First-principles data

Mg substituting for Si at the (131) twin boundary in C54 TiSi2, 1.37 solute atoms per nm², with a the shortest axis and c the longest / r2SCAN meta-GGA (remark: not checked against measurements) / segregation energy from the same sort of site in bulk TiSi2 (negative if bound) (most stable site) -0.70 eV
ordered Ga0.75Al0.25P (P-43m, no. 215), Pd(i) center, chemically ordered alloy / r²SCAN with HSE06 band edges (remark: a lower state may be missing; a further charge may be stable; a charge may not be stable) / highest stable charge 1 e / lowest stable charge 0.00 e
m-HfO2(-111) chlorinated to 9.2 Cl per nm², ligand transfer Cl* + Zn(CH3)2 → CH3* + ZnCl(CH3), which hands CH3 to a top Hf atom (originally bonded to 4 O and 3 Cl), surface unit cell of 1.31 nm² / transition-state theory on RPBE//r²SCAN+rVV10 (remark: r2SCAN+rVV10 missed its lab check on barriers; includes the strain of a crowded layer) / log10 of the rate of crossing the barrier in s⁻¹ (from the gas at 1 Torr, per free site, 150 °C) -20.3 / log10 of the rate of crossing the barrier in s⁻¹ (from the gas at 1 Torr, per free site, 250 °C) -16.3 / log10 of the rate of crossing the barrier in s⁻¹ (from the gas at 1 Torr, per free site, 350 °C) -13.5
BPSG oxide with atomic ratios B/Si = 3/14 and P/Si = 2/14 (simulation cell Si28B6P4O75), reaction P-O + H2S → P-SH + H-O of one molecule with one P-O bond, one representative 1.57 Å P–O bond in a 123° P–O–Si linkage, with 4 O ligands on the attacked P and 1 P and 1 Si on the leaving O / PBE0-D3(BJ) on r²SCAN+rVV10 geometries (remark: the glass is a bond-switching model) / calculated gap of the cell at Γ (before the molecule comes) 7.81 eV / calculated gap of the cell at Γ (with the molecule beside it, before it reacts) 5.96 eV / calculated gap of the cell at Γ (at the transition state) 6.51 eV / calculated gap of the cell at Γ (in the product) 6.68 eV
amorphous phase of In-Ga-Zn-O with 2:3:1 cation stoichiometry, Ga atom (bonded to 5 O; 3.95 Å from the defect) at an O vacancy (charge +2; the missing O was bonded to 1 In, 1 Ga and 1 Zn; nearest metals Zn at 2.3 Å, In at 2.4 Å, Ga at 2.6 Å, In at 3.0 Å and In at 3.2 Å) / r2SCAN meta-GGA (remark: such values missed their lab check; a learned potential made the glass; includes a lasting rearrangement of the glass) / quadrupole coupling C_Q of ⁷¹Ga -26.1 MHz / field-gradient asymmetry η 0.26
Si–N bond rupture upon H3PO4 attack on the silicon nitride model compound SiF3-N(SiH3)2 in aqueous media, 1 M etchant, 2 more waters treated explicitly, associative channel / LC-ωPBE-D3(BJ)/SMD//B3LYP-D4 (remark: this method missed its lab check; the change with temperature is unreliable; ωB97M-V's Si-N barriers are far below those from measured etch rates) / log10 of the Eyring rate per bond in s⁻¹ (80 °C, 1 mol/L of etchant) 5.5 / log10 of the Eyring rate per bond in s⁻¹ (160 °C, 1 mol/L of etchant) 5.2
wurtzite ZnO (P63mc), Ir on Zn's site, net spin 1 μB at charge +2 and 2 μB at charge +1 / HISS + one-dimensional multiphonon theory with HSE06 coupling (remark: the carrier changes its orbital on the way; such values missed their lab check badly, and real capture can be far faster) / direct multiphonon capture cross-section at 300 K (electron capture at charge +2) 4.1e-14 cm²
step HCOOH* → HCO* + OH* on the (111) surface of iridium precovered with 1.9 (EtCp) per nm², 1.61 nm² surface supercell / r²SCAN+rVV10//rev-vdW-DF2 (remark: the same calculation in rev-vdW-DF2 missed its lab check on clean surfaces' barriers; it binds differently on the clean surface; the clean surface's cell may differ in width) / energy of the transition state less that on the clean surface, both relative to the gas 0.06 eV
silicon (100) surface in the 2×1 reconstruction with one hydrogen atom bonded to each dimer atom, C atom (in C5H7NiO2; bonded to 3 H and C; one of 2 alike) of the adsorbed product of the step Si-H* + Ni(acac)2 → Si-Ni(acac)* + Hacac, adsorbed at a surface density of 0.85 × 10¹⁴ per cm² / r²SCAN on r²SCAN+rVV10 geometries (remark: the product may have lower forms) / Bader charge of C (ground state) 0.02 e / Bader charge of C (with the core hole, counting its charge) -1.12 e / adsorbate's gain of Bader electrons with the core hole (which overstates the charge transfer) 0.27
hexagonal lanthana, (Y(La) + Zr(La)) complex, charge 0, spin 1/2, about Cs symmetry, nucleus: Zr with 5 O at 2.06 to 2.13 Å, part of the defect and with the most spin / r²SCAN on HSE06 geometries (remark: this charge is never the stable one; the isotropic part is numerically unsure by about 3 MHz; the isotropic part lacks core polarization; in a test radical the isotropic part was over 25% off the all-electron value) / isotropic ⁹¹Zr hyperfine coupling a -2.62 MHz
a-In-Ga-O (cation ratio In:Ga = 1:2), Ga atom (neighbours O at 1.86, 1.91, 1.98, 2.00 and 2.14 Å; nearest metal Ga at 2.81 Å; 3.72 Å from the defect) at an O vacancy (charge +2; the missing O was bonded to 1 In and 2 Ga; nearest metals Ga at 1.8 Å, In at 2.1 Å, Ga at 2.6 Å, Ga at 3.2 Å and In at 3.3 Å) / LAK on r²SCAN geometries (remark: such values missed their lab check; a learned potential made the glass; includes a lasting rearrangement of the glass) / quadrupole coupling C_Q of ⁷¹Ga 13.4 MHz / field-gradient asymmetry η 0.47
Bi diffusion along the Rh(111)/O-terminated α-quartz SiO2(0001) coincidence interface, domain-matched at 13:4 surface unit cells, 13.9° twist, SiO2 carrying strains of -1.5% and -1.5% / r2SCAN meta-GGA (remark: this method missed its lab check; an idealized interface; metastable, as the host can rebuild around the defect; the defect probably lies lower away from the interface) / segregation energy from its most stable site in bulk Rh (negative if bound) -1.84 eV
hydroxyl-terminated MgO(111) slab (13.1 bridging OH/nm²) that has adsorbed 1.1 HCl/nm², reaction HCl(g) → HCl(surface, split or whole), surface unit cell of 0.92 nm² / HSE06//r²SCAN+rVV10 (remark: not checked against measurements) / mean reaction energy (from zero up to this coverage) -0.92 eV
single H substituting for one O in amorphous In–Sb oxide of composition In:Sb = 5:1, mean value over the sites / HSE06 (relaxed in HSE06) + transition-state theory with r²SCAN prefactors (remark: a learned potential made the glass; not checked against measurements; in r2SCAN it would probably ionise first at some sites) / log10 of the lowest-barrier hop's rate per second (charge +1, from H on metal to a hydroxyl, at 100 °C) 1.8 / log10 of the lowest-barrier hop's rate per second (charge +1, from H on metal to a hydroxyl, at 250 °C) 5.0 / log10 of the lowest-barrier hop's rate per second (charge +1, from H on metal to a hydroxyl, at 400 °C) 6.8
hydroxylated α-Al2O3(1-102), with 4.1 terminal OH and 4.1 bridging OH per nm², ordered monolayer of the aminosilane C8H21NSi (O-H* + R-SiMe2(NMe2) → O-SiMe2R* + HNMe2, R = butyl) / rev-vdW-DF2 (remark: this kind of calculation missed its lab check) / packing density with the lowest energy per molecule (out of 2.05 and 2.74) 2.05 molecules/nm²
gas-phase oxidative addition of CH3CH2I to the N,N'-dimethylacetamidinate complex Rh(Me-amd)(CO)2, forming Rh(Me-amd)(C2H5)I(CO)2, Me-amd: N,N'-dimethylacetamidinate / transition-state theory with Eckart tunneling on PW6B95-D3(BJ)//ωB97X-D3(BJ) (remark: the same calculation in ωB97M-V missed its lab check on rates; may be far slower at low pressure; backside and radical paths weren't searched) / log10 of the rate constant in cm³ molecule⁻¹ s⁻¹ (100 °C, high-pressure limit) -36.7 / log10 of the rate constant in cm³ molecule⁻¹ s⁻¹ (200 °C, high-pressure limit) -32.3 / log10 of the rate constant in cm³ molecule⁻¹ s⁻¹ (300 °C, high-pressure limit) -29.3 / log10 of the rate constant in cm³ molecule⁻¹ s⁻¹ (400 °C, high-pressure limit) -27.2
reactant adduct in the vapor-phase protolysis step RhCl3 + HBr → RhBrCl2 + HCl, singlet spin state / r²SCAN-D4//ωB97X-D3(BJ) (remark: not checked against measurements; a ground state's spin is unsure) / enthalpy at 298 K relative to the separated reactants -49.8 kJ/mol
a-Si4O5N2, reaction Si-O + HBr → Si-Br + H-O of one molecule with one Si-O bond, reactant complex at a single typical site: bond length 1.64 Å, Si under attack with 3 O and 1 N neighbors, departing O with 2 Si neighbors and a bond angle of 117° / r²SCAN+rVV10 (remark: a learned potential made the glass) / distance from the attacked Si to the leaving O 1.64 Å / distance from the attacked Si to the molecule's Br 5.00 Å / distance from the molecule's Br to the transferred H 1.43 Å / distance from the leaving O to the transferred H 2.52 Å
the first intermediate in the aqueous cleavage of the Ge-O bond of Ge(OH)3-OH by HF, 3 further explicit waters, etchant at 1 mol/L, associative path; at this point: adduct / ωB97M-V/SMD//B3LYP-D4 / Ge-O Wiberg bond order (bond to the leaving group) 0.56
rhombohedral Bi2Te3 (R-3m), interstitial Zn / HSE06 hybrid DFT (remark: a further charge may be stable; a lower state may be missing; this method missed its lab check) / highest stable charge 2 e / lowest stable charge 0.00 e
aluminum nitride, (Zn(Al) + H(i)) complex, total magnetization (μB): 1 for q = +1, 0 for q = 0 / DD-r²SCAN (remark: such values missed their lab check) / vertical emission energy if radiative (electron capture at charge +1) 5.36 eV / vertical photoionization energy (hole release from charge +1) 1.29 eV
•N≡Ga3 dangling bond with an added F, near the interface of Si3N4 on polar-face GaN, 1.1 Å into the GaN from its (000-1) nitrogen-face interface with Si3N4 (interface 2) / HSE06 hybrid DFT (remark: one site in one model; the site was built around H, so may be tight; a lower structure may be missing; not checked against measurements) / binding energy (positive if bound) relative to interstitial F 4.9 Å into the GaN (Fermi level at the VBM of GaN) 1.63 eV / binding energy (positive if bound) relative to interstitial F 4.9 Å into the GaN (Fermi level at mid-gap of GaN) 2.00 eV
As on Ga's site near the interface of HfO2 on GaAs(110), 1.1 Å into the GaAs from interface 2, the lower (110) face of GaAs against HfO2, at a site bonded to 3 As + 1 O, Fermi level at the VBM of GaAs, against grey As and α-Ga / HSE06 hybrid DFT (remark: one site in one model; includes a wider rearrangement of the stack; not converged with the cell's size; a hybrid's energy for a metal is a doubtful reference; not checked against measurements) / formation energy (charge -1) 3.39 eV
shorted metal-ferroelectric-metal structure of Pca2_1 ZrO2(001) with W(110) as top and bottom electrodes, 8 cation planes thick, bcc W strained to fit the film, abrupt single-domain model, polarization counted from cubic fluorite, with 1/2 O added for each outermost cation at its top interface, polarized toward the top interface / r²SCAN+rVV10 (remark: not checked against measurements) / shift of the top interface's electron barrier from the stoichiometric interface's -0.67 eV
gaseous GeF(hmds)⁻, doublet, anion of: (bis(trimethylsilyl)amido)fluorogermanium / ωB97X-D3(BJ) / Hirshfeld charge on the Ge atom -0.07 e / Hirshfeld charge on the F atom -0.33 e / Hirshfeld charge on the bis(trimethylsilyl)amido ligand -0.60 e / Hirshfeld spin population on the Ge atom 0.75 / Hirshfeld spin population on the F atom 0.05 / Hirshfeld spin population on the bis(trimethylsilyl)amido ligand 0.20
gallium arsenide, (S(As) + Si(Ga)) complex, charge 0, atom: Si with 3 As at 2.44 to 2.45 Å and 1 S at 3.10 Å, part of the defect / r²SCAN ΔSCF (remark: such values missed their lab check; one k-point can split like atoms by about 0.3 eV; the frozen core may make Si's shifts 10 to 20% too large) / core-level Si 2p binding-energy shift (relative to Si on Ga's site at charge +1) -1.72 eV / initial-state part of the Si 2p shift (relative to Si on Ga's site at charge +1) -1.83 eV / final-state (screening) part of the Si 2p shift (relative to Si on Ga's site at charge +1) 0.11 eV
amorphous SiO2 with 1.4 free OH per nm², etch step (*O)3SiF + HF(g) + H2O(g) → (*O)2SiF2 + *OH + H2O(g) (HF breaking the Si-O back bond, with H2O as the proton's relay), at the Si that starts bonded to F at 1.58, O at 1.63, O at 1.63 and O at 1.65 Å, whose 1.65 Å bond breaks, 1.45 nm² cell / rev-vdW-DF2//r²SCAN+rVV10 (remark: r2SCAN+rVV10 missed its lab check on barriers; a barrierless path may exist; a lower path may exist; one patch of a glass that a learned potential made; one site of one small amorphous model; other bonds change too; the saddle covers only part of the step; the surface is metastable, as it has a lower form) / activation barrier (from the adsorbed state) 0.98 eV / transition-state energy (relative to the separated reactants) -0.09 eV / reverse barrier (from the adsorbed products) 2.17 eV
SiFI/HfSi(210) adsorption system (Si-terminated surface, crystal axes chosen so that b < c < a) / r²SCAN+rVV10//rev-vdW-DF2 (remark: the same calculation in rev-vdW-DF2 missed its lab check) / formation energy (against HF(g), SiH4(g), HI(g) and H2(g)) -3.08 eV
Ru(PhEt)(chd) adsorbed on Ru(10-15) precovered with 11.8 H per nm², 1.69 nm² cell, PhEt: ethylbenzene, chd: 1,3-cyclohexadiene / RPBE//rev-vdW-DF2 (remark: the same calculation in rev-vdW-DF2 missed its lab check on clean surfaces; an adsorbate's ring lies on the surface, and has nearly left its metal) / adsorption energy (negative if bound) -0.33 eV
SiCl adsorbed on the O-precovered (12.9 nm⁻²), Si-terminated (112) surface of tetragonal WSi2, 1.24 nm² surface supercell / optB88-vdW//rev-vdW-DF2 (remark: the same calculation in rev-vdW-DF2 missed its lab check on clean surfaces; the surface itself rearranges; the layer rearranges into a higher form than its reference, and a lower one may exist; an adsorbed state may be short-lived; may include a further rebuilding of the surface) / formation energy (against SiH4(g), HCl(g) and H2(g)) 0.11 eV / change in adsorption energy from the clean surface (positive if weaker) 1.19 eV
O absorbed interstitially just under the Sc-terminated ScSi(010) surface, axes c < a < b, the most weakly bound atom of an adsorbed layer of 5.2 O atoms/nm² (3 per cell), with the others left on the surface, most stable site 2.15 to 4.3 Å deep / rev-vdW-DF2 (remark: metastable, as a structure with a displaced host atom lies lower) / height of O above the clean surface's top atoms -3.89 Å / distance from O to the nearest Sc 2.12 Å / distance from O to the nearest Si 2.48 Å / distance from O to the nearest other O of the layer 5.26 Å / Bader charge of O -1.34 e
hydrogen interstitial (H_i) in a-In-Sn-Zn-O with In:Sn:Zn = 3:1:2 / HSE06 (relaxed in HSE06) (remark: a learned potential made the glass; probably too shallow; leaves out levels buried in the valence band) / standard deviation over sites of the filled Kohn-Sham level of H (charge -1) 0.15 eV